Computed values

crystal & space group & system & theory & remark & result & experiment \\
\hline
WZrLi$_2$O$_6$ & R3 & - & PBEsol & - & hole mass (harmonic mean over directions) 2.215 m_e & - \\
InScSiGeO$_7$ & P1 & (001) in-plane biaxial strain of -1.2% & PBE & - & hole mass (harmonic mean over directions) 2.077 m_e & - \\
ordered Si$_{2.5}$Ge$_{0.5}$N$_4$ & Cc & - & PBE & - & hole mass (harmonic mean over directions) 1.450 m_e & - \\
chalcopyrite MgSiP2 & I-42d & -1.5% biaxial strain in the (001) plane & PBE & - & hole mass (harmonic mean over directions) 0.352 m_e; energy relative to the unstrained cell 2.468 meV/atom; mean in-plane stress, positive in tension -1.257 GPa & - \\
wurtzite CdSe & - & (0001) plane strained biaxially by +2.4%, remaining dimensions unchanged & r²SCAN & - & hole mass (harmonic mean over directions) 0.243 m_e; energy relative to the unstrained cell 10.55 meV/atom; mean in-plane stress, positive in tension 2.553 GPa & unstrained CdSe (P63mc): hole mass = 0.6 m_e \\
SnSSe & C2/m & uniaxial strain ε = +0.5% along [010] & PBE+D3(BJ) & doubtful & hole mass (harmonic mean over directions) 0.743 m_e & - \\
Ti$_2$PbSrO$_6$ & I4mm & - & PBEsol & - & hole mass (harmonic mean over directions) 0.948 m_e & - \\
Cd3ZnS2Se2 & Pm & - & r²SCAN & - & hole mass (harmonic mean over directions) 0.333 m_e & - \\
Ta$_3$Al$_3$N$_8$ & Pm & (001) in-plane biaxial strain of -0.75% & PBEsol & doubtful & hole mass (harmonic mean over directions) 1.952 m_e & - \\
Al$_2$BiScO$_6$ & R3 & - & PBEsol & - & hole mass (harmonic mean over directions) 1.500 m_e & - \\
Li$_4$AsH & I4$_1$/a & - & PBE+D3 & - & hole mass (harmonic mean over directions) 0.938 m_e; shear modulus (Hill average) 12.95 GPa; Young's modulus (Hill average) 34.28 GPa; elastic constant C11 43.27 GPa; elastic constant C12 26.03 GPa & - \\
AlBN$_2$ & Cm & - & PBEsol & doubtful & hole mass (harmonic mean over directions) 0.939 m_e & - \\